compound	space group	system	functional	remark	result
an O vacancy in amorphous In-Ga-Zn oxide (In:Ga:Zn = 2:1:2)	-	161-atom sample no. 5	DD-PBE0 + transition-state theory with r2SCAN prefactors	a learned potential made the glass; not checked against measurements; corrected for the glass's own relaxation	activation energy for defect diffusion (charge +2, 100–400 °C) 1.40 eV; log10 of the Arrhenius prefactor of the diffusivity in cm²/s for charge +2 between 100 and 400 °C -2.9
substitutional Cu on Al sites at the RuAl(110)/TiN(111) interface (Ti-terminated TiN)	-	area per solute 1.64 nm², supercell with 13:21 surface cells, rotation angle 11.3°, in-plane strains in TiN of 1.7% and -1.2%	RPBE	not checked against measurements; an idealized interface, with no sites tried inside the TiN	segregation energy at the most stable site, relative to a substitutional site in bulk RuAl (negative = favorable segregation) -0.43 eV
copper	Fm-3m	Os substituting for Cu at the unstable stacking fault for 1/2[1-10] slip on (110)	RPBE on r2SCAN geometries	not checked against measurements	segregation energy at the site closest to the fault plane (negative = bound) 0.300 eV; minimum segregation energy among sites near the fault, negative if attractive 0.019 eV
gas-phase dissociative electron attachment e⁻ + iPrCpH → iPrCp + H⁻	-	parent molecule: 1-isopropylcyclopentadiene	PBE0-D3(BJ)//ωB97X-D3(BJ)	not checked against measurements	0 K thermochemical threshold energy 2.69 eV
amorphous InGaZnO4 quenched at 3 K/ps	-	In atom (bonded to 5 O; to 4 O without the defect; 3.44 Å from the defect) at an O vacancy (charge +2; the missing O was bonded to 2 Ga and 2 Zn; nearest metals Ga at 2.1 Å, Zn at 2.2 Å, Zn at 2.3 Å, Ga at 2.3 Å and In at 3.4 Å)	LAK on r2SCAN geometries	such values missed their lab check, which had only other elements; a learned potential made the glass	nuclear quadrupole interaction constant C_Q(¹¹⁵In) -263 MHz
gaseous GeH3	-	name: germyl radical	B2GP-PLYP-D3(BJ)//ωB97X-D3(BJ)	not checked against measurements	VIE 8.69 eV; adiabatic ionisation energy 7.90 eV; EA_vert 0.94 eV; EA (adiabatic) 1.52 eV; vertical detachment energy (VDE) of the anion 2.07 eV
tetragonal (P42/nmc) phase of Hf0.5Zr0.5O2 doped with Sr on 6.25% of cation sites, with 3.12% of the O sites vacant for charge compensation	-	in-plane lattice fixed to the polar phase's (001) plane at -2% biaxial strain, most stable orientation of this phase, one Hf15Zr15Sr2O62 special quasirandom structure	r2SCAN+rVV10	the tetragonal cell is distorted, and is tetragonal only on average	average Bader charge of Sr 1.60 e; average Bader charge of Hf 2.72 e; average Bader charge of Zr 2.69 e; average Bader charge of O -1.36 e
non-crystalline In–Ga–Zn oxide with [In]:[Ga]:[Zn] = 2:1:1	-	O atom (bonded to 1 In and 2 Ga; 2.59 Å from the defect) at interstitial H (charge -1; as H on metal; nearest metals Ga at 1.6 Å, In at 2.1 Å, Ga at 2.9 Å, Ga at 3.3 Å and Ga at 3.7 Å)	DFT (r2SCAN)	such values missed their lab check; a learned potential made the glass; usually not the lowest form at this charge; includes a lasting rearrangement of the glass	nuclear quadrupole coupling constant C_Q of ¹⁷O 4.59 MHz; asymmetry η_Q of the quadrupole coupling tensor 0.77
H3O⁺-promoted hydrolysis of the Si–N bond of the Si3N4 model cluster SiF3-NHSiH3 in water	-	3 extra explicit H2O, [etchant] = 1 M, associative pathway	PBE0-D3(BJ)/SMD//B3LYP-D4	this method missed its lab check; no saddle was found, so a constrained structure stands in for it; probably too high, as the hydronium must stay beside the bond	Gibbs free energy of TS3 (Si-N bond cleavage) relative to the separated reactants at 25 °C 28.4 kJ/mol
rhodium	Fm-3m	substitutional Re (ReRh)	LAK + defect scattering theory	-	dilute-limit defect resistivity per at.% 1.99 μΩ cm per at.%
Al2O3/Al0.25Ga0.75N(0001)	-	Ga atom (bonded to 4 N at 1.95 to 1.97 Å; 1.6 Å into the Al0.25Ga0.75N from the interface at the N face (000-1) of Al0.25Ga0.75N) in a stack	hybrid DFT (HSE06)	one small model of the interface; the glass has partly ordered	Ga IAO charge (ground state) 0.83 e
wurtzite AlN with Gd on 8.33% of the cation sites	-	(0001) film at -1% biaxial strain, one quasi-random Al44Gd4N48 cell, single domain	r2SCAN+rVV10	not checked against measurements	second-order elastic constant C11 369 GPa; second-order elastic constant C12 152 GPa; second-order elastic constant C13 118 GPa; second-order elastic constant C33 357 GPa; second-order elastic constant C44 102 GPa
InAl7N8	Cm	substitutional Cr impurity at the In site (CrIn), alloy with ordered site occupancies	hybrid DFT (HSE06)	-	r_min(Cr–N), charge state q = +2 1.78 Å; off-center displacement of Cr (charge state +2) 0.04 Å; r_min(Cr–N), charge state q = +1 1.85 Å; off-center displacement of Cr (charge state +1) 0.04 Å; r_min(Cr–N), charge state q = 0 1.94 Å; off-center displacement of Cr (charge state 0) 0.05 Å
bare TiN(100) versus amorphous SiO2 with 4.1 OH per nm²	-	initial uptake of MoOCl4 after the inhibitor butanal (100 Pa; a layer with a one-molecule gap in each cell wherever it stays), precursor at 10 Pa	transition-state theory on rev-vdW-DF2//r2SCAN+rVV10 (no better than guessing on published processes)	this method missed its lab check on sticking probabilities; first steps on ideal surfaces, not a film's selectivity; one patch of a glass that a learned potential made; the limits are for a further step that takes 1 s or no time; the slab has a lower form; this approach missed its lab check on selectivity; uptake on TiN(100) is rough	lower-bound estimate of the decadic logarithm of the uptake-rate ratio of TiN(100) to SiO2 at 400 °C 1.5; lower-bound estimate of the decadic logarithm of the uptake-rate ratio of TiN(100) to SiO2 at 550 °C -1.3; upper limit of the common logarithm of the ratio of the uptake rate on the (100) surface of TiN to that on SiO2 at 400 °C 2.9; upper limit of the common logarithm of the ratio of the uptake rate on the (100) surface of TiN to that on SiO2 at 550 °C 3.2
activated complex in the gas-phase reaction between HCl and cyclic CH2SiH2CH2SiH2 yielding CH3SiH2CH2SiH2Cl	-	singlet path; second reactant: a molecular model of a carbosilane ring of two Si; surface modeled: a low-k organosilicate	ωB97X-D3(BJ)	-	forming Si–Cl bond length 2.62 Å; Mayer bond order of the incipient Si···Cl bond 0.47
a-HfO2 on a-InGaZn4O7	-	model's 13 O atoms bonded to three Zn and one In in the amorphous InGaZn4O7 in a stack	PBEsol on HSE06 geometries	atoms' shifts narrowly missed their lab check; one small model of the interface	mean initial-state O 1s core-level shift (CLS), referenced to the average BE inside the a-InGaZn4O7 -0.09 eV; lowest initial-state shift ΔE_B of the O 1s level relative to its mean in the interior of the amorphous InGaZn4O7 -0.49 eV; upper end of the range of initial-state O 1s binding-energy shifts from the average line inside the a-InGaZn4O7 0.40 eV
α-Al2O3	R-3c	Sc on Al's site, neutral	DFT (r2SCAN)	-	on-site spring constant k_min of scandium in the most compliant direction 20.7 eV/Å²; middle eigenvalue of the on-site force-constant matrix of Sc 27.2 eV/Å²; on-site spring constant k_max of scandium in the direction of greatest stiffness 27.2 eV/Å²
beta-Ga2O3	C2/m	F on O's site, on the 4i site with 3 Ga neighbours at a mean 1.91 Å	DD-RSH-CAM	-	r_min(F–Ga), charge state q = +1 1.93 Å; off-center displacement of F (charge state +1) 0.12 Å
bixbyite In2O3	Ia-3	Ti on In's site next to a vacancy of In, charge -1, spin 1/2, on the In site with 6 O at a mean 2.18 Å and the In site with 6 O at a mean 2.19 Å, about C1 symmetry, nucleus: In with 6 O at 2.10 to 2.27 Å, 2.27 Å from the atom with the most spin	DD-PBE0 on HSE06 geometries	this charge is never the stable one	quadrupolar coupling constant C_Q of ¹¹⁵In -105 MHz; ∫(ρ↑ − ρ↓) dV over the atom's Voronoi cell -0.006 electrons
the reaction MoCp(CO)2(NO)* → MoCp(CO)(NO)* + CO* on Mo(110) precovered with 11.4 O per nm²	-	1.75 nm² cell	RPBE//rev-vdW-DF2	this method puts whole depositions too far uphill; the layer rearranges into a higher form than its reference, and a lower one may exist; the layer has a lower arrangement that the search missed	reaction energy for separately adsorbed reactants and products -0.80 eV
fourth intermediate in the aqueous cleavage of the Si-O bond of Si(OSiH3)F2-OSiH3 (a cluster model of SiO2) by acid hydrolysis with H3O⁺	-	3 further explicit waters, etchant at 1 mol/L, associative path; at this point: adduct	ωB97M-V/SMD//B3LYP-D4	-	Wiberg bond index of the Si–O bond to the leaving group 0.69; IAO charge on the central Si atom 1.99 e; partial charge on the leaving oxygen from intrinsic atomic orbital analysis -1.01 e
CH3C(N)NH2 adsorbate on Co(0001)	-	-	r2SCAN+rVV10//rev-vdW-DF2	the same calculation in rev-vdW-DF2 missed its lab check	energy of formation from CH4(g), NH3(g) and H2(g) 1.49 eV
Pca2₁ HfO2 with 12.5% Pr on cation sites, compensated by vacancies on 3.12% of O sites	-	fully relaxed, single Hf28Pr4O62 SQS	DFT (PBEsol)	not checked against measurements; the polar phase is strongly distorted	one third of the trace of the optical dielectric tensor 5.04
non-crystalline In–Ga–Zn oxide with [In]:[Ga]:[Zn] = 1:1:2	-	Zn atom (neighbours O at 1.93, 1.96, 2.00 and 2.02 Å; nearest metal Zn at 2.92 Å; 3.73 Å from the defect) at interstitial H (charge +1; as a hydroxyl; nearest metals Zn at 2.2 Å, Zn at 2.4 Å, Zn at 2.5 Å, Ga at 2.5 Å and In at 2.7 Å)	LAK on r2SCAN geometries	such values missed their lab check; a learned potential made the glass	⁶⁷Zn quadrupole coupling constant (C_Q) -19.5 MHz; asymmetry η_Q of the quadrupole coupling tensor 0.89
amorphous In-Ga-Zn oxide (In:Ga:Zn = 2:3:1)	-	O atom (bonded to 2 Ga and 1 Zn; 2.83 Å from the defect) at interstitial H (charge +1; as a hydroxyl; nearest metals Ga at 2.4 Å, Ga at 2.5 Å, Ga at 2.8 Å, Ga at 2.8 Å and In at 3.2 Å)	HSE06 on r2SCAN geometries	such values missed their lab check; a learned potential made the glass	nuclear quadrupole coupling constant C_Q of ¹⁷O 6.58 MHz
freestanding (100)-oriented monoclinic ZrO2 (P21/c) thin film with a thickness of 6 cation layers	-	2 H2O adsorbed on each surface per 28 Å² cell	r2SCAN+rVV10	not checked against measurements	avg. cation Bader charge, cation layer no. 1 from surface, avg. of both faces 2.67 e; avg. cation Bader charge, cation layer no. 2 from surface, avg. of both faces 2.67 e; avg. cation Bader charge, cation layer no. 3 from surface, avg. of both faces 2.67 e
perovskite-phase SrTiO3 with 1 calcium substituted for titanium and 1 oxygen vacancy for every 8 formula units	-	most stable of the configurations tested, unstressed, P1 space group	HSE06 on r2SCAN+rVV10 geometries	not checked against measurements	computed band gap E_g 3.56 eV
amorphous In-Zn oxide (In:Zn = 1:2)	-	In atom (neighbours O at 2.09, 2.09, 2.09, 2.16 and 2.29 Å; nearest metal In at 3.22 Å; 3.16 Å from the defect) at an O vacancy holding one H (charge 0; as H on metal; the missing O was bonded to 1 In and 2 Zn; nearest metals Zn at 1.8 Å, Zn at 2.0 Å, In at 2.1 Å, In at 3.2 Å and Zn at 3.3 Å)	DFT (r2SCAN)	a learned potential made the glass; it may ionize in a larger cell; this form is never the stable one in HSE06	local s spin magnetization inside the PAW sphere 0.005 electrons; on-site p spin magnetisation within the PAW radius 0.002 electrons; d-orbital spin population in the atom's PAW sphere 0.001 electrons
the reaction CHCHCHC* → CCHCHC* + H* on Ru(10-11)	-	-	rev-vdW-DF2	this method missed its lab check	intrinsic activation energy of the surface step, from the adsorbed reactant 0.45 eV
GaP	F-43m	slip by 1/6[11-2] on (111), in the glide set, under 2% tensile biaxial strain in the plane	PBEsol on r2SCAN geometries	not checked against measurements	unstable stacking-fault energy, relaxed only along the normal 1304 mJ/m²; GSFE at full slip (normal relaxation only) 53.6 mJ/m²
a-SiO2	-	reaction Si-O + HBr → Si-Br + H-O of one molecule with one Si-O bond, for one 1.63 Å Si–O bond chosen for its low-energy transition state, attacked Si coordinated by 4 O, leaving O by 2 Si, Si–O–Si angle 122°	r2SCAN+rVV10	this method missed its lab check on reaction energies; a learned potential made the glass	overall reaction energy from the free gas molecule and guest-free glass to the product (negative if downhill) 0.46 eV
interstitial hydrogen in amorphous indium gallium oxide (In:Ga = 2:1)	-	180-atom supercell, sample 1	DD-PBE0 + transition-state theory with r2SCAN prefactors	a learned potential made the glass; the activation energy is too high, to judge by measurements	activation energy for defect diffusion (charge +1, 100–400 °C) 1.24 eV; log10 of the Arrhenius prefactor of the diffusivity in cm²/s for charge +1 between 100 and 400 °C -1.6